Relaxed structures from a DFT study of these cases:
- a Si dangling bond (backed by three Si) with added S near the interface of SiO2 on Si0.75Ge0.25(001) strained to Si
- a Si dangling bond (backed by three Si) near the interface of SiO2 on Si0.75Ge0.25(001) strained to Si

They can include metastable forms and reference structures, such as a clean host or a free molecule. Learned potentials proposed many of the starting structures, and made any amorphous part.

A periodic cell (Ge20H5O69SSi113, charge +1), relaxed in HSE06:
208
Lattice="10.8886 0 0 0 10.8886 0 0.5327 0.1803 30.2467" pbc="T T T"
O 2.767 8.211 0.14
O 8.3 2.652 0.245
H 2.334 2.545 0.451
Si 1.653 7.095 0.612
Si 3.892 9.313 0.627
Si 4.54 4.269 0.724
Si 9.325 9.24 0.688
Si 1.473 1.403 0.77
Si 7.25 1.51 0.795
Si 9.383 3.739 0.837
Si 6.768 6.632 0.847
Si 2.82 5.444 1.882
Si 0.055 8.114 1.994
Si 5.397 8.098 2.014
Si 2.767 10.831 2.035
Si 10.888 2.551 2.144
Si 5.666 2.709 2.074
Si 8.194 5.3 2.118
Si 8.256 10.782 2.116
Si 4.161 1.345 3.33
Si 1.475 4.008 3.285
Si 4.087 6.743 3.404
Si 9.59 6.749 3.363
Si 6.834 9.422 3.376
Si 1.407 9.466 3.398
Si 9.584 1.22 3.526
Si 6.923 3.985 3.555
Si 2.832 2.71 4.714
Ge 10.967 5.341 4.72
Si 8.246 8.117 4.74
Ge 5.47 5.382 4.809
Si 2.766 8.117 4.761
Ge 5.474 10.818 4.752
Si 8.278 2.625 4.864
Ge 10.966 10.769 4.864
Ge 1.48 1.346 6.162
Ge 6.873 1.284 6.211
Si 4.121 4.011 6.193
Si 9.628 3.995 6.188
Ge 1.431 6.749 6.17
Ge 6.898 6.777 6.181
Si 9.557 9.421 6.208
Si 4.112 9.454 6.161
Si 8.269 5.365 7.532
Si 5.494 8.143 7.546
Si 2.808 10.83 7.545
Si 5.498 2.682 7.555
Si 10.977 2.673 7.571
Si 2.799 5.379 7.566
Si 10.934 8.096 7.558
Si 8.244 10.802 7.585
Si 4.138 1.33 8.892
Si 9.592 1.317 8.92
Si 1.462 4.007 8.922
Si 6.906 4.017 8.894
Si 9.593 6.735 8.904
Si 4.147 6.777 8.911
Si 1.434 9.461 8.885
Si 6.865 9.465 8.925
Si 8.243 8.101 10.241
Si 2.839 2.688 10.287
Si 8.258 2.695 10.292
Ge 5.529 5.385 10.279
Ge 10.957 5.356 10.285
Si 2.804 8.155 10.275
Ge 10.955 10.811 10.293
Ge 5.481 10.861 10.283
Si 9.553 9.426 11.642
Ge 1.488 1.319 11.686
Ge 6.851 1.373 11.707
Si 4.178 4.024 11.692
Si 9.606 4.016 11.707
Ge 1.472 6.751 11.676
Ge 6.923 6.774 11.706
Si 4.115 9.52 11.685
Si 10.995 2.678 13.042
Si 10.896 8.068 13.003
Si 5.509 8.195 12.994
Si 8.187 10.78 12.98
Si 2.878 5.394 13.06
Si 8.291 5.385 13.098
Si 2.818 10.859 13.137
Si 5.499 2.747 13.157
Si 9.565 1.251 14.24
Si 1.378 9.391 14.313
Si 1.515 4.023 14.388
Si 4.227 6.849 14.367
Si 6.836 9.492 14.416
Si 4.147 1.384 14.545
Si 6.933 4.098 14.502
Si 9.604 6.768 14.484
Si 10.862 10.726 15.573
Si 8.337 2.617 15.683
Si 2.771 8.124 15.691
Ge 11.058 5.387 15.79
Ge 5.741 5.722 15.835
Si 8.235 8.194 15.782
Si 2.997 2.951 15.912
Ge 5.545 10.889 15.892
O 1.04 0.863 16.273
Si 10.044 3.593 16.944
Si 7.265 1.139 17.141
Si 4.175 4.576 17.064
Si 1.782 6.543 17.108
Si 3.92 9.585 17.076
Si 9.38 9.734 17.072
Si 0.787 1.995 17.402
O 2.293 2.604 17.405
Ge 6.91 7.168 17.485
O 2.989 5.57 17.629
O 8.332 10.879 17.625
H 2.987 10.509 17.775
O 4.991 3.949 18.322
H 9.615 3.963 18.304
O 6.778 2.001 18.437
O 1.072 7.193 18.416
O 9.962 8.94 18.379
Si 5.315 8.564 18.594
O 11.193 1.233 18.738
Si 6.299 3.403 19.086
O 7.525 4.472 19.111
Si 10.607 7.664 19.147
O 9.569 6.409 19.18
Si 7.99 6.018 19.358
O 5.902 9.867 19.418
O 4.755 7.54 19.753
Si 10.932 1.258 20.323
O 5.836 3.147 20.596
O 11.021 8.159 20.628
O 9.344 1.197 20.68
O 0.689 2.616 20.882
O 7.724 6.32 20.943
Si 5.641 10.427 20.919
O 0.718 10.796 20.919
O 4.671 0.82 21.001
O 3.265 2.978 21.287
Si 4.561 7.704 21.355
Si 4.732 2.365 21.467
O 7.06 10.874 21.516
O 1.611 4.979 21.633
Si 10.955 9.468 21.572
O 3.041 7.291 21.705
Si 8.603 0.28 21.799
Si 1.78 3.36 21.796
O 4.918 9.235 21.751
O 9.389 9.759 21.876
O 5.531 6.739 22.203
Si 7.021 6.168 22.395
Si 2.338 6.101 22.535
O 6.967 4.631 22.914
O 0.851 9.197 22.948
O 5.26 2.539 22.989
O 8.71 1.042 23.209
O 1.485 2.858 23.301
O 3.494 5.315 23.355
O 7.752 7.055 23.542
O 1.332 6.717 23.631
Si 6.207 3.536 23.839
H 1.866 3.32 24.049
Si 0.714 8.118 24.132
O 10.062 7.87 24.461
Si 8.149 1.3 24.683
O 7.243 2.636 24.688
O 5.293 4.323 24.924
Si 3.946 5.198 24.882
Si 8.627 7.325 24.87
O 7.276 10.9 25.17
O 1.457 8.653 25.444
O 9.439 1.56 25.623
O 2.711 4.444 25.61
O 4.206 6.634 25.558
O 8.774 5.912 25.667
O 8.001 8.445 25.872
O 5.506 8.91 25.91
H 3.008 10.607 25.899
Si 6.942 9.643 26.129
O 0.887 2.765 26.375
Si 2.268 9.513 26.536
Si 4.637 7.748 26.633
Si 10.246 2.346 26.764
Si 2.135 3.652 26.881
O 9.431 3.713 27.105
Si 9.121 5.302 27.112
O 3.327 8.473 27.243
O 3.357 2.784 27.483
O 1.229 10.143 27.606
O 6.906 10.24 27.642
O 5.608 4.288 27.703
O 10.402 6.08 27.733
O 5.505 6.958 27.798
O 10.39 1.309 27.998
O 1.709 4.67 28.046
O 5.48 1.571 28.114
O 7.833 5.588 28.067
Si 4.756 2.998 28.235
Si 6.26 5.631 28.309
Si 11.351 0.19 28.666
Si 6.172 0.247 28.759
Si 0.603 5.554 28.804
O 1.399 6.749 29.528
O 1.545 0.944 29.587
O 10.447 10.143 29.611
O 5.09 10.228 29.568
O 7.271 0.831 29.769
O 4.552 3.502 29.762
S 8.522 8.041 29.83
O 10.719 4.622 29.865
O 6.17 5.654 30.055

A periodic cell (Ge20H5O69SSi113, net moment 1 μB), relaxed in HSE06:
208
Lattice="10.8886 0 0 0 10.8886 0 0.5327 0.1803 30.2467" pbc="T T T"
H 1.927 2.564 0.062
O 2.749 8.263 0.146
O 8.321 2.698 0.249
Si 4.424 4.042 0.602
Si 1.681 7.095 0.61
Si 7.253 1.542 0.746
Si 8.097 7.29 0.729
Si 3.766 9.465 0.654
Si 1.318 1.431 0.761
Si 9.427 9.188 0.803
Si 9.447 3.739 0.857
Si 2.833 5.37 1.807
Si 5.397 8.327 1.919
Si 2.754 0.133 2.039
Si 5.706 2.745 2.058
Si 8.414 5.45 2.066
Si 0.228 8.194 2.071
Si 8.327 10.837 2.069
Si 10.886 2.588 2.231
Si 4.188 6.75 3.23
Si 1.518 4.046 3.306
Si 6.908 9.483 3.334
Si 4.247 1.4 3.35
Si 6.992 4.131 3.429
Si 9.765 6.797 3.42
Si 1.526 9.572 3.431
Si 9.581 1.255 3.556
Si 2.893 2.752 4.715
Ge 5.528 5.451 4.739
Si 2.917 8.157 4.683
Si 8.318 8.155 4.702
Ge 5.554 10.854 4.747
Si 8.307 2.744 4.811
Ge 0.197 5.386 4.783
Ge 0.113 10.812 4.875
Ge 6.955 6.826 6.144
Si 4.201 9.483 6.147
Ge 1.53 1.391 6.156
Ge 6.929 1.374 6.177
Si 9.683 4.048 6.184
Si 4.195 4.076 6.161
Ge 1.566 6.824 6.152
Si 9.603 9.454 6.202
Si 5.548 2.737 7.539
Si 8.316 5.414 7.515
Si 11.011 8.136 7.532
Si 5.568 8.18 7.54
Si 2.864 10.857 7.518
Si 0.138 2.716 7.566
Si 2.889 5.436 7.559
Si 8.298 10.869 7.555
Si 4.187 1.369 8.865
Si 9.647 1.357 8.914
Si 1.523 4.059 8.898
Si 6.96 4.061 8.884
Si 4.222 6.82 8.917
Si 9.657 6.776 8.878
Si 1.492 9.5 8.874
Si 6.929 9.522 8.905
Si 8.306 8.147 10.218
Si 2.888 2.724 10.265
Si 8.305 2.731 10.284
Ge 5.588 5.419 10.282
Ge 11.008 5.392 10.269
Si 2.856 8.189 10.268
Ge 11.007 10.844 10.284
Ge 5.527 10.9 10.265
Si 9.605 9.46 11.635
Ge 1.538 1.357 11.671
Ge 6.893 1.405 11.699
Si 4.224 4.054 11.682
Si 9.656 4.051 11.694
Ge 1.517 6.783 11.67
Ge 6.983 6.817 11.69
Si 4.164 9.558 11.674
Si 11.038 2.705 13.031
Si 10.938 8.097 13.001
Si 5.553 8.223 12.981
Si 8.228 10.806 12.972
Si 2.917 5.417 13.054
Si 8.337 5.416 13.086
Si 2.86 10.891 13.128
Si 5.533 2.771 13.153
Si 9.608 1.276 14.231
Si 1.42 9.423 14.308
Si 1.553 4.042 14.386
Si 4.266 6.875 14.355
Si 6.875 9.513 14.409
Si 4.178 1.409 14.55
Si 6.972 4.124 14.486
Si 9.641 6.793 14.481
Si 10.889 10.742 15.571
Si 8.37 2.637 15.669
Si 2.805 8.145 15.684
Ge 11.089 5.402 15.783
Ge 5.766 5.732 15.826
Si 8.254 8.201 15.785
Si 3.009 2.959 15.93
Ge 5.577 10.904 15.885
O 1.052 0.871 16.305
Si 10.064 3.615 16.942
Si 7.296 1.155 17.126
Si 4.197 4.59 17.058
Si 1.808 6.56 17.099
Si 3.956 9.599 17.076
Si 9.401 9.742 17.064
Si 0.789 2.006 17.429
O 2.297 2.617 17.424
Ge 6.928 7.168 17.493
O 3.02 5.594 17.623
O 8.361 10.895 17.618
H 3.023 10.527 17.771
O 5.017 3.972 18.318
H 9.616 4 18.291
O 6.805 2.017 18.419
O 1.086 7.198 18.407
O 9.981 8.946 18.374
Si 5.328 8.56 18.604
O 11.163 1.242 18.756
Si 6.31 3.402 19.089
Si 10.62 7.666 19.141
O 7.534 4.472 19.151
O 9.578 6.414 19.183
Si 8.001 6.022 19.38
O 5.913 9.854 19.445
O 4.748 7.532 19.752
Si 10.893 1.256 20.344
O 5.815 3.102 20.579
O 11.034 8.155 20.622
O 9.309 1.196 20.728
O 0.645 2.619 20.887
Si 5.619 10.41 20.942
O 0.68 10.793 20.939
O 4.627 0.789 21.005
O 7.74 6.333 20.964
O 3.231 2.966 21.231
Si 4.69 2.344 21.446
Si 4.554 7.672 21.358
O 1.57 4.974 21.603
Si 10.918 9.453 21.575
O 7.021 10.89 21.554
O 3.032 7.266 21.704
Si 8.573 0.253 21.832
Si 1.759 3.358 21.779
O 4.913 9.202 21.766
O 9.338 9.718 21.828
O 5.518 6.686 22.187
Si 7.012 6.123 22.403
Si 2.305 6.08 22.525
O 6.974 4.564 22.852
O 5.195 2.537 22.971
O 0.772 9.178 22.971
O 8.704 0.936 23.279
O 1.49 2.843 23.282
O 3.433 5.241 23.324
O 1.306 6.706 23.618
O 7.7 6.971 23.598
Si 6.185 3.51 23.807
H 1.925 3.258 24.03
Si 0.649 8.081 24.144
O 10.004 7.784 24.463
Si 8.074 1.224 24.728
O 7.185 2.571 24.651
O 5.311 4.369 24.862
Si 3.898 5.134 24.855
Si 8.578 7.251 24.929
O 7.18 10.835 25.204
O 4.031 6.603 25.489
O 1.362 8.633 25.462
O 2.733 4.25 25.557
O 9.32 1.496 25.715
O 8.739 5.858 25.751
O 7.956 8.397 25.898
O 5.442 8.816 25.921
H 2.903 10.583 25.939
Si 6.865 9.566 26.169
O 0.746 2.754 26.381
Si 4.527 7.659 26.608
Si 2.18 9.474 26.57
Si 10.143 2.291 26.843
Si 2.029 3.608 26.858
O 9.329 3.65 27.203
Si 8.964 5.232 27.225
O 3.243 8.422 27.234
O 3.109 2.649 27.576
O 5.32 4.131 27.608
O 5.338 6.789 27.712
O 1.148 10.079 27.657
O 6.845 10.144 27.688
O 5.38 1.441 27.88
O 1.625 4.803 27.856
O 10.185 6.043 27.941
O 10.337 1.24 28.062
O 7.599 5.438 28.058
Si 4.589 2.807 28.201
Si 6.009 5.437 28.301
Si 6.095 0.248 28.725
Si 11.169 10.905 28.733
Si 0.566 5.546 28.82
O 10.181 9.875 29.496
O 1.357 6.748 29.554
O 4.951 10.364 29.578
O 7.174 0.956 29.693
O 4.497 3.037 29.801
O 1.244 0.613 29.871
O 10.903 4.468 29.881
O 5.753 5.288 29.894
S 6.765 8.038 30.238

A periodic cell (Ge20H5O69SSi113, charge -1), relaxed in HSE06:
208
Lattice="10.8886 0 0 0 10.8886 0 0.5327 0.1803 30.2467" pbc="T T T"
O 2.831 8.195 0.164
O 8.337 2.693 0.295
Si 1.678 7.091 0.593
Si 3.962 9.319 0.617
Si 1.31 1.296 0.731
Si 4.433 4.137 0.672
Si 7.259 1.55 0.794
Si 7.436 7.383 0.772
Si 9.151 9.107 0.799
Si 9.441 3.774 0.872
Si 2.832 5.429 1.874
Si 2.837 0.025 1.979
Si 8.311 5.519 1.984
Si 0.114 8.194 1.973
Si 5.586 8.206 1.98
Si 5.691 2.763 2.08
Si 8.3 10.851 2.14
Si 0.051 2.598 2.202
Si 4.216 1.4 3.337
Si 1.506 4.077 3.326
Si 4.2 6.795 3.289
Si 7.009 4.144 3.419
Si 9.699 6.804 3.374
Si 1.482 9.544 3.352
Si 6.846 9.557 3.434
Si 9.614 1.285 3.551
Si 2.879 2.763 4.714
Si 2.87 8.177 4.68
Si 8.3 8.188 4.712
Ge 5.507 0.03 4.811
Si 8.314 2.761 4.808
Ge 0.138 5.414 4.765
Ge 5.534 5.447 4.75
Ge 0.13 10.813 4.848
Ge 1.53 6.835 6.142
Ge 6.948 6.84 6.149
Ge 1.523 1.395 6.154
Ge 6.929 1.415 6.195
Si 4.191 4.08 6.163
Si 9.667 4.065 6.194
Si 4.155 9.504 6.157
Si 9.608 9.474 6.197
Si 2.868 5.447 7.545
Si 8.304 5.432 7.528
Si 5.545 8.194 7.532
Si 10.998 8.153 7.539
Si 2.844 10.876 7.54
Si 11.017 2.725 7.562
Si 5.544 2.764 7.56
Si 8.293 10.884 7.551
Si 4.181 1.385 8.875
Si 9.635 1.372 8.916
Si 1.514 4.068 8.895
Si 6.948 4.087 8.903
Si 4.202 6.833 8.91
Si 9.646 6.794 8.886
Si 1.473 9.515 8.888
Si 6.916 9.534 8.897
Si 8.291 8.163 10.22
Si 2.879 2.74 10.271
Si 8.296 2.747 10.29
Ge 5.569 5.441 10.29
Ge 11 5.404 10.269
Si 2.845 8.202 10.272
Ge 5.521 10.911 10.268
Ge 10.99 10.86 10.293
Si 9.589 9.473 11.642
Ge 1.528 1.371 11.675
Ge 6.886 1.418 11.702
Si 4.214 4.069 11.69
Si 9.649 4.065 11.699
Ge 1.508 6.794 11.672
Ge 6.97 6.834 11.696
Si 4.157 9.569 11.677
Si 11.03 2.718 13.037
Si 10.927 8.107 13.003
Si 5.544 8.237 12.99
Si 8.217 10.819 12.981
Si 2.907 5.431 13.061
Si 8.327 5.43 13.089
Si 2.852 10.903 13.129
Si 5.528 2.785 13.157
Si 9.601 1.289 14.237
Si 1.411 9.433 14.308
Si 1.546 4.056 14.392
Si 4.259 6.886 14.363
Si 6.866 9.527 14.417
Si 4.174 1.42 14.55
Si 6.967 4.137 14.494
Si 9.632 6.804 14.488
Si 10.885 10.754 15.573
Si 8.365 2.649 15.679
Si 2.796 8.156 15.687
Ge 11.08 5.411 15.792
Ge 5.764 5.747 15.835
Si 8.248 8.214 15.792
Si 3.012 2.975 15.926
Ge 5.568 10.916 15.892
O 1.055 0.883 16.298
Si 10.065 3.619 16.955
Si 7.289 1.166 17.133
Si 4.196 4.601 17.066
Si 1.802 6.57 17.102
Si 3.946 9.609 17.08
Si 9.398 9.755 17.068
Si 0.799 2.013 17.429
O 2.305 2.627 17.421
Ge 6.923 7.183 17.503
O 3.014 5.603 17.627
O 8.357 10.907 17.623
H 3.013 10.534 17.778
O 5.008 3.98 18.331
H 9.621 3.997 18.308
O 6.795 2.026 18.425
O 1.083 7.212 18.41
O 9.978 8.958 18.377
Si 5.316 8.57 18.61
O 11.202 1.239 18.759
Si 6.303 3.41 19.1
O 7.528 4.481 19.145
Si 10.617 7.677 19.145
O 9.576 6.423 19.175
Si 8 6.029 19.385
O 5.897 9.867 19.446
O 4.735 7.543 19.754
Si 10.924 1.253 20.346
O 5.822 3.108 20.592
O 11.03 8.16 20.624
O 9.334 1.188 20.692
O 0.674 2.613 20.897
O 0.706 10.789 20.944
O 4.648 0.793 21.041
O 7.752 6.329 20.969
Si 5.632 10.411 20.955
O 3.253 2.965 21.268
Si 4.559 7.668 21.366
Si 4.715 2.35 21.486
O 7.049 10.882 21.533
O 1.583 4.972 21.624
Si 10.937 9.454 21.59
O 3.041 7.26 21.722
Si 8.595 0.271 21.82
Si 1.776 3.357 21.806
O 4.933 9.195 21.773
O 9.364 9.738 21.85
O 5.526 6.67 22.169
Si 7.021 6.119 22.411
Si 2.327 6.07 22.556
O 6.99 4.562 22.86
O 5.238 2.538 23.002
O 0.803 9.164 22.971
O 8.725 1.01 23.232
O 1.495 2.839 23.302
O 3.454 5.216 23.333
O 1.333 6.704 23.647
O 7.694 6.975 23.598
Si 6.219 3.521 23.847
H 1.931 3.241 24.058
Si 0.65 8.076 24.156
O 9.999 7.772 24.416
Si 8.112 1.229 24.707
O 7.242 2.595 24.677
O 5.339 4.383 24.891
Si 3.92 5.144 24.877
Si 8.577 7.258 24.932
O 7.187 10.837 25.09
O 4.022 6.65 25.423
O 1.314 8.651 25.484
O 2.762 4.239 25.564
O 9.383 1.413 25.685
O 8.747 5.878 25.757
O 7.955 8.441 25.845
O 5.435 8.86 25.914
Si 6.864 9.611 26.121
H 2.748 10.646 26.062
O 0.877 2.59 26.36
Si 4.519 7.681 26.582
Si 2.105 9.46 26.638
Si 10.243 2.201 26.804
Si 2.084 3.547 26.861
O 9.519 3.611 27.076
Si 8.998 5.147 27.189
O 3.226 8.431 27.212
O 3.188 2.653 27.605
O 6.88 10.313 27.578
O 5.282 6.788 27.657
O 5.256 4.311 27.788
O 1.601 4.727 27.835
O 1.064 9.93 27.783
O 7.593 5.01 27.931
O 10.193 5.988 27.925
O 5.438 1.57 28.044
O 10.361 1.174 28.058
Si 4.621 2.944 28.309
Si 6.156 5.623 28.428
Si 6.156 0.293 28.73
Si 0.576 5.508 28.799
Si 11.037 10.784 28.804
S 7.54 7.583 29.024
O 1.403 6.703 29.52
O 9.947 9.806 29.493
O 5.085 10.262 29.539
O 7.248 0.898 29.754
O 4.414 3.147 29.912
O 10.915 4.47 29.899
O 1.034 0.406 30.047
O 5.812 5.391 30.031
H 2.396 2.479 30.071

A periodic cell (Ge20H5O69SSi113, net moment 1 μB), relaxed in HSE06:
208
Lattice="10.8886 0 0 0 10.8886 0 0.5327 0.1803 30.2467" pbc="T T T"
O 2.792 8.154 0.16
O 8.282 2.672 0.257
Si 4.343 4.057 0.543
Si 1.655 7.048 0.62
Si 3.915 9.262 0.641
Si 7.21 1.526 0.763
Si 9.511 9.377 0.752
Si 1.527 1.465 0.873
H 2.398 2.653 0.941
Si 9.39 3.732 0.853
Si 7.091 6.942 0.915
Si 2.786 5.341 1.84
Si 5.603 2.707 2.014
Si 0.115 8.112 2.044
Si 5.474 8.129 2.025
Si 2.794 10.797 2.046
Si 8.275 5.374 2.106
Si 8.253 10.817 2.106
Si 10.856 2.547 2.199
Si 4.183 1.332 3.337
Si 1.449 4.014 3.321
Si 4.117 6.695 3.317
Si 9.652 6.746 3.41
Si 1.45 9.456 3.431
Si 6.84 9.467 3.398
Si 6.909 4.022 3.455
Si 9.549 1.225 3.555
Si 2.837 2.702 4.707
Si 2.834 8.091 4.736
Si 8.262 8.128 4.731
Si 8.255 2.679 4.835
Ge 0.119 5.358 4.783
Ge 5.482 5.38 4.775
Ge 5.502 10.854 4.788
Ge 10.968 10.767 4.863
Ge 1.484 1.347 6.16
Ge 6.891 1.333 6.225
Si 4.138 4.013 6.178
Si 9.624 4.011 6.191
Ge 1.489 6.767 6.19
Ge 6.905 6.781 6.16
Si 9.568 9.421 6.213
Si 4.143 9.451 6.157
Si 8.271 5.38 7.534
Si 5.516 8.144 7.546
Si 2.818 10.824 7.535
Si 5.505 2.704 7.569
Si 10.978 2.678 7.566
Si 2.835 5.382 7.575
Si 10.96 8.106 7.56
Si 8.262 10.823 7.58
Si 4.144 1.332 8.885
Si 9.607 1.325 8.928
Si 1.473 4.013 8.914
Si 6.914 4.035 8.906
Si 9.608 6.744 8.899
Si 4.172 6.783 8.921
Si 1.449 9.471 8.893
Si 6.884 9.478 8.919
Si 8.263 8.115 10.239
Si 2.848 2.692 10.283
Si 8.268 2.705 10.296
Ge 5.546 5.398 10.298
Ge 10.969 5.362 10.281
Si 2.82 8.16 10.279
Ge 10.971 10.821 10.302
Ge 5.492 10.868 10.278
Si 9.567 9.435 11.648
Ge 1.502 1.33 11.693
Ge 6.859 1.381 11.707
Si 4.186 4.03 11.694
Si 9.619 4.025 11.709
Ge 1.482 6.756 11.678
Ge 6.942 6.791 11.712
Si 4.128 9.53 11.687
Si 11.006 2.688 13.049
Si 10.91 8.075 13.008
Si 5.522 8.206 12.999
Si 8.198 10.789 12.983
Si 2.885 5.398 13.066
Si 8.306 5.395 13.102
Si 2.831 10.867 13.142
Si 5.507 2.753 13.161
Si 9.576 1.26 14.244
Si 1.39 9.401 14.32
Si 1.523 4.03 14.4
Si 4.235 6.858 14.368
Si 6.848 9.502 14.421
Si 6.943 4.107 14.503
Si 9.618 6.774 14.491
Si 4.154 1.394 14.555
Si 10.869 10.733 15.579
Si 8.347 2.625 15.687
Si 2.78 8.131 15.699
Ge 11.067 5.393 15.805
Ge 5.747 5.729 15.836
Si 8.246 8.2 15.786
Si 2.996 2.954 15.929
Ge 5.556 10.899 15.896
O 1.042 0.865 16.294
Si 10.05 3.597 16.957
Si 7.275 1.147 17.144
Si 4.179 4.585 17.066
Si 1.789 6.553 17.121
Si 3.934 9.592 17.081
Si 9.388 9.74 17.077
Si 0.787 1.994 17.426
O 2.293 2.605 17.424
Ge 6.922 7.172 17.487
O 2.998 5.58 17.64
O 8.342 10.886 17.632
H 3.003 10.514 17.784
O 5.001 3.958 18.321
H 9.614 3.97 18.314
O 6.79 2.01 18.44
O 1.081 7.202 18.433
O 9.971 8.948 18.387
Si 5.336 8.578 18.595
O 11.185 1.222 18.758
Si 6.305 3.41 19.088
O 7.53 4.479 19.121
O 9.575 6.419 19.193
Si 10.613 7.675 19.162
Si 7.995 6.026 19.369
O 5.915 9.884 19.424
O 4.783 7.549 19.752
Si 10.918 1.268 20.344
O 5.828 3.147 20.591
O 11.021 8.174 20.644
O 9.332 1.218 20.712
O 0.677 2.639 20.865
Si 5.628 10.45 20.919
O 4.639 0.831 20.98
O 7.725 6.327 20.952
O 0.695 10.81 20.963
O 3.248 3.012 21.25
Si 4.571 7.714 21.352
Si 4.705 2.378 21.451
O 7.035 10.922 21.528
O 1.564 5.015 21.624
Si 10.924 9.474 21.601
O 3.045 7.301 21.672
O 4.914 9.25 21.746
Si 8.583 0.292 21.822
Si 1.765 3.395 21.778
O 9.348 9.756 21.86
O 5.536 6.753 22.206
Si 7.017 6.154 22.402
Si 2.341 6.12 22.516
O 6.957 4.605 22.878
O 5.226 2.536 22.975
O 0.782 9.2 22.995
O 8.709 1.013 23.25
O 1.483 2.872 23.276
O 3.494 5.272 23.269
O 7.746 7.009 23.568
O 1.421 6.766 23.667
Si 6.187 3.528 23.821
H 1.829 3.347 24.032
Si 0.699 8.113 24.183
O 10.072 7.72 24.47
Si 8.104 1.271 24.714
O 7.209 2.616 24.671
Si 3.917 5.198 24.813
O 5.279 4.351 24.876
Si 8.613 7.264 24.908
O 7.215 10.875 25.172
O 4.127 6.669 25.419
O 2.675 4.45 25.529
O 1.346 8.72 25.518
O 9.362 1.507 25.699
O 8.687 5.875 25.746
H 3.052 10.562 25.805
O 8.036 8.45 25.852
O 5.519 8.847 25.902
Si 6.936 9.601 26.136
O 0.774 2.846 26.256
Si 2.296 9.542 26.54
Si 4.607 7.686 26.576
Si 10.2 2.351 26.78
Si 2.064 3.658 26.789
O 9.333 3.667 27.155
Si 8.989 5.249 27.204
O 3.321 8.447 27.199
O 3.222 2.676 27.323
O 5.472 4.087 27.572
O 5.41 6.79 27.672
O 6.931 10.166 27.656
O 1.411 10.28 27.679
O 10.274 6.022 27.835
O 5.351 1.378 27.931
O 1.672 4.697 27.95
O 10.502 1.359 28.022
Si 4.622 2.805 28.112
O 7.667 5.463 28.114
Si 6.062 5.43 28.277
Si 6.141 0.198 28.721
Si 0.687 0.376 28.732
Si 0.579 5.52 28.808
O 1.765 1.278 29.543
O 1.376 6.72 29.532
O 5.109 10.167 29.574
O 7.194 0.929 29.691
O 4.383 3.127 29.675
S 8.783 8.289 29.816
O 10.822 10.389 29.841
O 10.811 4.518 29.882
O 5.696 5.335 29.86
